r2SCAN+U run on layered LiCoO2 (R-3m, no. 166) finished: highest phonon at Γ with LO-TO splitting = 712 cm⁻¹
HSE06+D3 run on K2NiF4-type Sr2TiO4 finished: highest phonon at Γ with LO-TO splitting = 768 cm⁻¹
PBE+D3 run on chalcopyrite ZnGeP2 (I-42d, no. 122) finished: highest phonon at Γ with LO-TO splitting = 398 cm⁻¹
r2SCAN run on pyrochlore Y2Ti2O7 finished: highest phonon at Γ with LO-TO splitting = 785 cm⁻¹
r2SCAN+D3 run on rhombohedral CrBr3 (remark: D3 may have made this false; with HSE06's ε∞) finished: highest phonon at Γ with LO-TO splitting = 314 cm⁻¹
RPBE run on stannite-type Cu2ZnSnSe4 (remark: the same as without the splitting, since it is a metal in RPBE) finished: highest phonon at Γ with LO-TO splitting = 206 cm⁻¹
HSE06 run on hcp Mg (remark: the same as without the splitting, since it has no polar mode) finished: highest phonon at Γ with LO-TO splitting = 260 cm⁻¹
r2SCAN+D4 run on Ca12Al14O33 (I-4, no. 82) finished: highest phonon at Γ with LO-TO splitting = 941 cm⁻¹
r2SCANh run on perovskite KMgF3 finished: highest phonon at Γ with LO-TO splitting = 572 cm⁻¹
HSEsol run on zinc-blende MnS finished: highest phonon at Γ with LO-TO splitting = 352 cm⁻¹, LO phonon at Γ = 352 cm⁻¹
r2SCAN+rVV10 run on cubic spinel CdCr2O4 (remark: with HSE06's ε∞) finished: highest phonon at Γ with LO-TO splitting = 696 cm⁻¹
PBE0 run on rock-salt NiO finished: highest phonon at Γ with LO-TO splitting = 593 cm⁻¹, LO phonon at Γ = 593 cm⁻¹; vs experiment: zone-centre LO phonon 580 cm⁻¹